Simulation summary

| compound | space group | theory | calculated whole band gap of the insulating spin [eV] |
|---|---|---|---|
| CdLi2K3F9 | P-3m1 | DFT-r2SCAN | 7.18 |
| CsMnUTe3 | Cmcm | r2SCAN+rVV10 | 1.94 |
| RuAmBa2O6 | Fm-3m | DFT-r2SCAN | 2.86 |
| K4AtO6 | R-3c | DFT-r2SCAN | 2.06 |
| MgBa4SbO8 | Cmmm | DFT-r2SCAN | 4.22 |
| Mn2CoSr8N8 | C2/m | DFT-r2SCAN | 0.84 |
| NiCu2Rb3Cl9 | P-3m1 | r2SCAN+U | 2.24 |
| PtAgSr2O6 | P21/c | DFT-r2SCAN | 2.55 |
| Os2Fr3O8 | R-3m | DFT-r2SCAN | 3.92 |
| SrCr3B4O12 | R32 | r2SCAN+U | 4.35 |
| U2ScK3S6 | C2/m | r2SCAN+rVV10 | 2.95 |
| ReKBr6 | C2/c | r2SCAN+rVV10 | 1.42 |
| K4Cu3F10 | I4/mmm | DFT-r2SCAN | 4.27 |
| CoGeRuO6 | P-31c | r2SCAN+U | 0.75 |
| RuNp3Li3S8 | R-3m | DFT-r2SCAN | 1.55 |
| Pu3Br3F5 | P-62m | r2SCAN+U | 4.80 |
| Am6YO12 | R-3 | DFT-r2SCAN | 4.05 |
| AlNaRbF6 | P312 | DFT-r2SCAN | 8.16 |
| CrMg2PuH8 | P-3m1 | DFT-r2SCAN | 2.66 |
| U3AcCs2O12 | R-3m | DFT-r2SCAN | 2.41 |
| Pu2MnK3S6 | C2/m | r2SCAN+rVV10 | 3.10 |
| CrLiN2 | Pna21 | DFT-r2SCAN | 2.06 |
| Li2Rb3F6 | Fmmm | DFT-r2SCAN | 7.04 |
| Rh3PdSr8O16 | I-4 | DFT-r2SCAN | 0.60 |
| Pu2CaKBr8 | P2/m | r2SCAN+rVV10 | 5.14 |
| Rb3Sr2CeO6 | C2/m | DFT-r2SCAN | 2.94 |
| HfPaFe2O8 | I-4m2 | r2SCAN+U | 2.84 |
| K4LiPu3O8 | R-3m | DFT-r2SCAN | 4.53 |
| VU2Rb2S6 | C2/m | r2SCAN+rVV10 | 3.15 |
| FeOs2O8 | P-3 | r2SCAN+rVV10 | 2.06 |
| Pu2AgS4 | Fd-3m | r2SCAN+rVV10 | 2.57 |
| ReFrCl6 | C2/c | r2SCAN+rVV10 | 2.04 |